Simulation summary

Crystal & Symmetry & Case & Method & Remark & Result \\
\hline
tetragonal Zr$_2$CuBi$_3$ & No. 115 & - & r2SCAN+rVV10 & - & V/N 23.6 A^3/atom \\
orthorhombic ZnAl$_2$SiN$_4$ & No. 31 & start: r²SCAN & GW (G0W0@r2SCAN) & - & calculated bandgap 5.77 eV \\
Na7Be8MnSiO4(AsO4)7 & I-4 & (112) surface & r2SCAN & - & surface energy 0.93 J/m^2 \\
tetragonal Fe$_2$Ti$_3$O$_8$ & No. 96 & - & r2SCAN+U & - & V/N 11.7 A^3/atom \\
monoclinic Pb$_2$ZrO$_6$ & No. 14 & - & r2SCAN & - & formation energy per atom -1.84 eV atom⁻¹ \\
cubic BaAuSi (110) & No. 198 & - & r2SCAN & - & surface energy 0.69 J/m^2 \\
FeAl10Mo9O30 & P1 & - & r2SCAN+U & the magnetic order is undecided & maximum local magnetic moment 3.94 μB; saturation magnetization 0.16 T; energy gain of the FM state over the most stable alternative spin configuration -64 meV per magnetic atom \\
orthorhombic CuBe$_2$P$_2$N$_5$ & No. 36 & - & r2SCAN+rVV10 & - & density 4.18 g/cm³; energy relative to competing phases 105 meV/atom; E$_{coh}$ 5.11 eV atom⁻¹ \\